Computed values

Within r2SCAN, of the electrons alone, at long wavelengths, BaGeTeO6 in P312 is found to have a birefringence Δn of 0.113 and an index of refraction of 1.801.
X2-Y2SiO5 in C2/c was studied in HSE06, of the electrons alone, at long wavelengths, where its birefringence Δn equals 0.022 and its index of refraction equals 1.775. Measurements on it find a refractive index of 1.785 (single crystal, at 633 nm, printed as n_xy).
MgHgSi₂As₄ in I-4 was studied in r2SCANh, of the electrons alone, at long wavelengths, where its birefringence Δn equals 0.063 and its index of refraction equals 3.261.
LaBiF₆ in Amm2 was studied in r2SCAN, of the electrons alone, at long wavelengths, where its birefringence Δn equals 0.075 and its index of refraction equals 1.744.
BiAl(BO3)2 in R-3 was studied in r2SCAN, of the electrons alone, at long wavelengths, where its birefringence Δn equals 0.108 and its index of refraction equals 1.978.
Cu₂BeSnTe₄ in I-4 was studied in r2SCAN, of the electrons alone, at long wavelengths, where its birefringence Δn equals 0.029 and its index of refraction equals 3.630.
Na₃Sr₂TaO₆ in Fddd was studied in PBE0, of the electrons alone, at long wavelengths, where its birefringence Δn equals 0.067 and its index of refraction equals 1.770.
Within HSEsol, of the electrons alone, at long wavelengths, NaZn₂InTe₄ in I-42m is found to have a birefringence Δn of 0.062 and an index of refraction of 2.599.